Simulation summary

[r2SCAN] wurtzite InN (space group P63mc): ρ_calc = 6.839 g cm⁻³, mean nearest-neighbour (NN) spacing = 2.164 angstrom, a = 3.551 angstrom, length of lattice vector c = 5.729 angstrom, closest interatomic contact involving indium = 2.164 angstrom [measured: density = 6.81 g/cm³ (298 K), a = 3.533, c = 5.693 Å (300 K)]
[r2SCAN] La₂InTe (space group Pmmm, orthorhombic): ρ_calc = 6.181 g cm⁻³, mean nearest-neighbour (NN) spacing = 3.272 angstrom, a = 4.429 angstrom, b-axis lattice constant = 4.818 angstrom, length of lattice vector c = 6.550 angstrom, closest interatomic contact involving indium = 3.272 angstrom
[HSE06] CsGaSe₃ (space group Cc, monoclinic): ρ_calc = 4.130 g cm⁻³, mean nearest-neighbour (NN) spacing = 2.647 angstrom, a = 8.475 angstrom, b-axis lattice constant = 13.17 angstrom, length of lattice vector c = 6.961 angstrom, angle β between the conventional lattice vectors a and c = 114.5 °
[r2SCAN] SrAu₂BiF₈ (space group P1̄, triclinic): ρ_calc = 7.215 g cm⁻³, mean nearest-neighbour (NN) spacing = 2.204 angstrom, a = 4.233 angstrom, b-axis lattice constant = 5.863 angstrom, length of lattice vector c = 7.921 angstrom, ⟨dNN⟩ (Au site, 4-fold coordination) = 2.285 angstrom
[r2SCAN] In4GaAs3Bi2 (space group Imm2): ρ_calc = 7.670 g cm⁻³, mean nearest-neighbour (NN) spacing = 2.782 angstrom, a = 3.967 angstrom, b-axis lattice constant = 5.858 angstrom, length of lattice vector c = 21.83 angstrom, ⟨dNN⟩ (Bi site, 6-fold coordination) = 3.160 angstrom
[r2SCAN] Mo₄Ru₅Ag (space group C2/m, monoclinic): ρ_calc = 11.29 g cm⁻³, mean nearest-neighbour (NN) spacing = 2.624 angstrom, a = 13.96 angstrom, b-axis lattice constant = 3.948 angstrom, length of lattice vector c = 5.406 angstrom, angle β between the conventional lattice vectors a and c = 100.4 °
[r2SCAN] CuZn₄O₅ (space group Immm, orthorhombic): ρ_calc = 6.934 g cm⁻³, mean nearest-neighbour (NN) spacing = 2.125 angstrom, a = 3.012 angstrom, b-axis lattice constant = 4.280 angstrom, length of lattice vector c = 15.05 angstrom, ⟨dNN⟩ (Cu site, 6-fold coordination) = 2.129 angstrom
[r2SCAN] Ti₂RuNi₂Si₅ (space group P4/mmm, tetragonal): ρ_calc = 5.940 g cm⁻³, mean nearest-neighbour (NN) spacing = 2.518 angstrom, a = 2.841 angstrom, length of lattice vector c = 15.74 angstrom, mean distance between the Si site and its first-shell neighbors = 2.665 angstrom
[r2SCAN] Mg4Sn3S7 (space group Imm2): ρ_calc = 3.831 g cm⁻³, mean nearest-neighbour (NN) spacing = 2.632 angstrom, a = 3.804 angstrom, b-axis lattice constant = 5.548 angstrom, length of lattice vector c = 27.84 angstrom, ⟨dNN⟩ (Mg site, 6-fold coordination) = 2.677 angstrom
[HSE06] ordered Cd₀.₈Mg₀.₂Se (space group I4̄, tetragonal): ρ_calc = 5.073 g cm⁻³, mean nearest-neighbour (NN) spacing = 2.617 angstrom, a = 9.654 angstrom, length of lattice vector c = 6.103 angstrom, ⟨dNN⟩ (Mg site, 4-fold coordination) = 2.576 angstrom
[r2SCAN] Y₃IrCuNiAl₃ (space group P6̄2m, hexagonal): ρ_calc = 6.449 g cm⁻³, mean nearest-neighbour (NN) spacing = 2.716 angstrom, a = 6.931 angstrom, length of lattice vector c = 8.197 angstrom
[HSE06+D3] CSe₂ (space group P4₂/mnm, tetragonal): ρ_calc = 2.638 g cm⁻³, mean nearest-neighbour (NN) spacing = 1.686 angstrom, a = 5.794 angstrom, length of lattice vector c = 6.375 angstrom, mean distance between the Se site and its first-shell neighbors = 1.686 angstrom
[r2SCAN] Ga4AlN2As3 (space group Imm2): ρ_calc = 5.360 g cm⁻³, mean nearest-neighbour (NN) spacing = 2.214 angstrom, a = 3.699 angstrom, b-axis lattice constant = 3.725 angstrom, length of lattice vector c = 25.12 angstrom, ⟨dNN⟩ (N site, 4-fold coordination) = 2.060 angstrom
[r2SCAN+rVV10] Ge2PbCl7F (space group Cm): ρ_calc = 3.345 g cm⁻³, mean nearest-neighbour (NN) spacing = 2.217 angstrom, a = 10.97 angstrom, b-axis lattice constant = 8.861 angstrom, length of lattice vector c = 6.401 angstrom, angle β between the conventional lattice vectors a and c = 98.54 °
[r2SCAN] MoCr₂AlC₂ (space group P6₃/mmc, hexagonal): ρ_calc = 6.037 g cm⁻³, mean nearest-neighbour (NN) spacing = 2.137 angstrom, a = 3.007 angstrom, length of lattice vector c = 17.62 angstrom, ⟨dNN⟩ (Mo site, 6-fold coordination) = 2.197 angstrom
[r2SCAN+D3(BJ)] C₆Br₆ (space group P2₁/c, monoclinic): ρ_calc = 3.511 g cm⁻³, mean nearest-neighbour (NN) spacing = 1.639 angstrom, a = 6.578 angstrom, b-axis lattice constant = 6.223 angstrom, length of lattice vector c = 12.75 angstrom, angle β between the conventional lattice vectors a and c = 91.84 °
[PBEsol] Fe₃In₂B₂ (space group Cmmm, orthorhombic), antiferromagnetic order between adjacent (001) planes: ρ_calc = 8.499 g cm⁻³, mean nearest-neighbour (NN) spacing = 2.221 angstrom
[r2SCAN] La₄SnSiGe₄ (space group P4/m, tetragonal): ρ_calc = 6.465 g cm⁻³, mean nearest-neighbour (NN) spacing = 2.855 angstrom, a = 7.516 angstrom, length of lattice vector c = 4.514 angstrom, ⟨dNN⟩ (Si site, 4-fold coordination) = 2.937 angstrom
[r2SCAN] CdCuAs (space group I4₁md, tetragonal): ρ_calc = 7.307 g cm⁻³, mean nearest-neighbour (NN) spacing = 2.543 angstrom, a = 3.962 angstrom, length of lattice vector c = 14.53 angstrom, ⟨dNN⟩ (Cd site, 12-fold coordination) = 3.081 angstrom
[PBEsol] Pt₄CoRuCu₈ (space group P2/m, monoclinic): ρ_calc = 13.49 g cm⁻³, mean nearest-neighbour (NN) spacing = 2.556 angstrom, a = 4.581 angstrom, b-axis lattice constant = 2.641 angstrom, length of lattice vector c = 14.82 angstrom, angle β between the conventional lattice vectors a and c = 96.09 °
[HSE06] Rb₂TeCl₄Br₂ (space group I4/mmm, tetragonal): ρ_calc = 3.300 g cm⁻³, mean nearest-neighbour (NN) spacing = 2.842 angstrom, a = 7.519 angstrom, length of lattice vector c = 10.68 angstrom, ⟨dNN⟩ (Te site, 6-fold coordination) = 2.588 angstrom
[r2SCAN] Cu₃AgGa₅ (space group I4̄m2, tetragonal): ρ_calc = 7.382 g cm⁻³, mean nearest-neighbour (NN) spacing = 2.485 angstrom, a = 4.079 angstrom, length of lattice vector c = 17.50 angstrom, mean distance between the Ga site and its first-shell neighbors = 2.644 angstrom
[r2SCAN] Hf6Al2PN (space group C2/m): ρ_calc = 10.70 g cm⁻³, mean nearest-neighbour (NN) spacing = 2.426 angstrom, a = 11.52 angstrom, b-axis lattice constant = 3.438 angstrom, length of lattice vector c = 9.169 angstrom, angle β between the conventional lattice vectors a and c = 91.51 °
[r2SCAN] Sc₅RhPt₄ (space group P4/mmm, tetragonal): ρ_calc = 10.48 g cm⁻³, mean nearest-neighbour (NN) spacing = 2.830 angstrom, a = 3.281 angstrom, length of lattice vector c = 16.31 angstrom, ⟨dNN⟩ (Pt site, 8-fold coordination) = 2.842 angstrom